DFT-PBEsol predicts that rhombohedral intermetallic TaMo6 [R-3m, no. 166] (+2% biaxial (0001) strain at constant perpendicular cell length) has a near-Fermi-level density of states (DOS, window half-width ≈ 0.2 eV) of 0.528 states/eV per atom, a strain energy of 22.64 meV/atom and a ⟨σ_∥⟩ (tension positive) of 11.04 GPa. DFT-r2SCAN gives tetragonal intermetallic MgYCu2 [P4/mmm, no. 123] (lattice fixed to that of MgScCu2) a near-Fermi-level density of states (DOS, window half-width ≈ 0.2 eV) of 0.481 states/eV per atom, a mean Fermi velocity ⟨v_F⟩ of 6.320 10⁵ m/s, a direction-averaged ω_p of 6.135 eV, a bare in-plane plasma frequency ω_p,ab of 6.025 eV, a Drude ħω_p (c-axis component) of 6.351 eV and a mean ρ_0 × λ over crystal directions of 9.657 10⁻¹⁶ Ω m². BEEF-vdW gives trigonal SSn3Te5 [P3m1, no. 156] a near-Fermi-level density of states (DOS, window half-width ≈ 0.2 eV) of 0.605 states/eV per atom. DFT-HSE06 predicts that orthorhombic intermetallic Mo2IrRh [Pmm2, no. 25] has a near-Fermi-level density of states (DOS, window half-width ≈ 0.2 eV) of 0.569 states/eV per atom and a mean Fermi velocity ⟨v_F⟩ of 6.446 10⁵ m/s. DFT-HSE06 predicts that orthorhombic intermetallic HfFe5 [Cmmm, no. 65] has a near-Fermi-level density of states (DOS, window half-width ≈ 0.2 eV) of 0.365 states/eV per atom, a spin polarization near E_F of -12.24 % and a maximum spin magnetic moment on a single atom of 3.188 μB. DFT-HSE06 gives tetragonal intermetallic SrAgSn3 [I4mm, no. 107] a near-Fermi-level density of states (DOS, window half-width ≈ 0.2 eV) of 0.268 states/eV per atom. BLYP gives hexagonal GeNi2Sb [P-6m2, no. 187] (remark: doubtful) a near-Fermi-level density of states (DOS, window half-width ≈ 0.2 eV) of 0.615 states/eV per atom. DFT-PBEsol predicts that tetragonal La3FeSb (lanthanum iron antimonide) [P4mm, no. 99] has a near-Fermi-level density of states (DOS, window half-width ≈ 0.2 eV) of 0.840 states/eV per atom, a polycrystalline shear modulus in the Voigt-Reuss-Hill approximation of 25.56 GPa, a modulus of elasticity (Hill average) of 66.30 GPa, a stiffness matrix element C11 of 78.34 GPa, a stiffness matrix element C12 of 35.89 GPa and a stiffness matrix element C13 of 40.34 GPa. BEEF-vdW predicts that tetragonal WGe2 (tungsten digermanide) [I4/mmm, no. 139] has a near-Fermi-level density of states (DOS, window half-width ≈ 0.2 eV) of 0.305 states/eV per atom and a mean Fermi velocity ⟨v_F⟩ of 4.464 10⁵ m/s. DFT-PBEsol gives orthorhombic La3SnO (lanthanum tin oxide) [Imm2, no. 44] a near-Fermi-level density of states (DOS, window half-width ≈ 0.2 eV) of 0.848 states/eV per atom, a polycrystalline shear modulus in the Voigt-Reuss-Hill approximation of 21.63 GPa, a modulus of elasticity (Hill average) of 57.43 GPa, a direction-averaged ω_p of 2.800 eV, a mean ρ_0 × λ over crystal directions of 20.33 10⁻¹⁶ Ω m² and a ν_H of 0.327. WC predicts that trigonal Ta2ZrV2N5 (tantalum zirconium vanadium nitride) [P3m1, no. 156] has a near-Fermi-level density of states (DOS, window half-width ≈ 0.2 eV) of 0.261 states/eV per atom. DFT-r2SCAN predicts that hexagonal intermetallic LaZn3 [P63/mmc, no. 194] (lattice fixed to that of LaAl3) has a near-Fermi-level density of states (DOS, window half-width ≈ 0.2 eV) of 0.802 states/eV per atom. MS-PBEl gives Y3PdAl3Si2 [P-62m] a near-Fermi-level density of states (DOS, window half-width ≈ 0.2 eV) of 0.387 states/eV per atom. DFT (LDA) gives monoclinic Re3S3SeTe2 [Cm, no. 8] a near-Fermi-level density of states (DOS, window half-width ≈ 0.2 eV) of 0.583 states/eV per atom and a maximum spin magnetic moment on a single atom of 0.000 μB. MS-B86bl gives monoclinic intermetallic CoNi3Ag2 [P2/m, no. 10] (lattice fixed to that of CoNi3Cu2) a near-Fermi-level density of states (DOS, window half-width ≈ 0.2 eV) of 0.715 states/eV per atom, a spin polarization near E_F of -57.53 % and a maximum spin magnetic moment on a single atom of 1.834 μB. DFT (LDA) predicts that B1 tantalum(IV) carbide has a near-Fermi-level density of states (DOS, window half-width ≈ 0.2 eV) of 0.305 states/eV per atom and a mean Fermi velocity ⟨v_F⟩ of 9.650 10⁵ m/s.